Calculated properties

- Ti(0001) on LiF(001) (rock salt structure): r2SCAN+rVV10 (remark: this method failed a lab check: a work of adhesion's change between two substrates) work of separation 0.470 J/m², adhesion energy W_ad (capped at twice the metal's surface energy) 0.475 J/m², Young's contact angle 143 °
- hexagonal NdGa2(0001) contact on cubic GaSb(111)A, fit 3: r2SCAN+rVV10 with HSE06 band edges (remark: this method failed a lab check: a barrier's change between two metals on one substrate; 4f levels left out) Schottky barrier Φ_n 0.179 eV, Schottky barrier Φ_p 0.435 eV
- B1 KF(100) with a cubic ScSe(100) overlayer: r2SCAN+rVV10 (remark: this method failed a lab check: work of separation) work of separation 0.162 J/m²
- cubic BN(110) with a chalcopyrite CuAlTe2(110) overlayer: r2SCAN+rVV10 work of separation 0.346 J/m², shortest distance across the interface 2.05 Å, interfacial dipole -0.188 eV
- trigonal La2O3(0001)/hexagonal ZnO(0001)A heterostructure: r2SCAN+rVV10 with HSE06 band edges band offset VBM(La2O3) − VBM(ZnO) -0.153 eV, band offset CBM(La2O3) − CBM(ZnO) 2.60 eV
- orthorhombic Sr2Ge(001) with a hexagonal MgTe(11-20) overlayer: r2SCAN+rVV10 work of separation 0.836 J/m², shortest distance across the interface 2.56 Å, interfacial dipole 0.986 eV
- Pnma PbCl2(001) on R-3m KLuS2(0001): r2SCAN+rVV10 work of separation 0.630 J/m², shortest distance across the interface 2.59 Å, interfacial dipole 3.40 eV
- DyCo2SiB (P4/mmm, #123): DFT-r2SCAN crystallographic density D_x 8.12 g/cm^3, ΔE vs. competing phases 63 meV atom⁻¹, DOS at the Fermi level 0.41 per eV per atom